* kesterite Cu2ZnGeS4 [I-4]: r2SCANh magnetic moment 0.00 Bohr magnetons per atom
* ThTc₂B₂ [#70]: r²SCAN (remark: the magnetic order is undecided) magnetic moment 0.11 Bohr magnetons per atom
* NbO(PO₄) [#36]: r²SCAN magnetic moment 0.00 Bohr magnetons per atom
* NaPdF₃ [#62]: r²SCAN magnetic moment 0.00 Bohr magnetons per atom
* TlYTeSe [#166]: r2SCAN+rVV10 magnetic moment 0.00 Bohr magnetons per atom
* VSbO5 [P2/c]: r2SCAN+rVV10 magnetic moment 0.00 Bohr magnetons per atom
* LiCu [#129]: r2SCAN+rVV10 magnetic moment 0.00 Bohr magnetons per atom
* Th2Sc2SnSiC [C2/m]: r²SCAN magnetic moment 0.00 Bohr magnetons per atom
* pyrochlore Y₂Ti₂O₇: r²SCAN magnetic moment 0.00 Bohr magnetons per atom
* Zn₆Hf₇N₁₄ [#143]: r²SCAN magnetic moment 0.00 Bohr magnetons per atom
* Y₂O₂(O₂) [#12]: r²SCAN magnetic moment 0.00 Bohr magnetons per atom
* CuZn₄S₄Br [#198]: r²SCAN magnetic moment 0.00 Bohr magnetons per atom
* Sm2NiSiI [P-6m2]: r²SCAN (remark: 4f moments left out; the magnetic order is undecided) magnetic moment 0.17 Bohr magnetons per atom
* SnSiO3 [P2/c]: r²SCAN magnetic moment 0.00 Bohr magnetons per atom
* Fe₂RhO₃(BO₃) [#6]: r2SCAN+U magnetic moment 0.00 Bohr magnetons per atom
* SrCaS2 [R-3m]: r2SCAN+rVV10 magnetic moment 0.00 Bohr magnetons per atom
* ordered Ge₀.₅Si₀.₅Te [#186]: r²SCAN magnetic moment 0.00 Bohr magnetons per atom
* InCr₆Te₈ [#164]: r²SCAN magnetic moment 1.51 Bohr magnetons per atom
* ThMg₂Ni₉ [#166]: r²SCAN magnetic moment 0.21 Bohr magnetons per atom
* SnTe₂ [#164]: r²SCAN magnetic moment 0.00 Bohr magnetons per atom
* Sc₄Ti₂₀N₁₃ [#12]: r²SCAN magnetic moment 0.00 Bohr magnetons per atom
* Hg(HF)(OH)F [P21]: r2SCAN+rVV10 magnetic moment 0.00 Bohr magnetons per atom
* monoclinic TlInS₂: HSE06 magnetic moment 0.00 Bohr magnetons per atom
* FeGaCrO₄ [#91]: r²SCAN (remark: the magnetic order is undecided) magnetic moment 0.14 Bohr magnetons per atom